Calculated properties

When LaNiSb (P63/mmc) (+2.4% biaxial strain in the (10-10) plane) is calculated with r²SCAN, the density of states within about 0.2 eV of the Fermi level is 0.484 states/eV per atom, the energy relative to the unstrained cell is 8.289 meV/atom and the mean in-plane stress, positive in tension is 2.312 GPa. When VCu6In (P4/mmm, No. 123) is calculated with LDA (remark: not the ground state), the density of states within about 0.2 eV of the Fermi level is 0.642 states/eV per atom, the spin polarisation near the Fermi level is 19.20 % and the largest spin moment on one atom is 1.171 μB. We ran optB88-vdW on Hf2ScN (P63/mmc, No. 194) and found that its density of states within about 0.2 eV of the Fermi level is 1.030 states/eV per atom. We ran LDA on YSi2 (Fm-3m, No. 225) and found that its density of states within about 0.2 eV of the Fermi level is 0.580 states/eV per atom and its mean Fermi velocity is 7.180 10⁵ m/s. When Ba2TiTaO6 (Fm-3m, No. 225) (pressurized to 3 GPa) is calculated with r²SCAN, the density of states within about 0.2 eV of the Fermi level is 0.218 states/eV per atom. We ran r²SCAN on ZnBiP (P3m1, No. 156) and found that its density of states within about 0.2 eV of the Fermi level is 0.364 states/eV per atom and its mean Fermi velocity is 8.243 10⁵ m/s. When Rh4NiCu5 (P3m1, No. 156) is calculated with HISS, the density of states within about 0.2 eV of the Fermi level is 0.275 states/eV per atom, the spin polarisation near the Fermi level is -9.69 % and the largest spin moment on one atom is 1.391 μB. We ran r²SCAN on Hf3Pt2NiAl3 (P-62m, No. 189) (+0.8% [0001] uniaxial strain) and found that its density of states within about 0.2 eV of the Fermi level is 0.281 states/eV per atom, its energy relative to the unstrained cell is 0.435 meV/atom and its uniaxial stress, positive in tension is 0.714 GPa.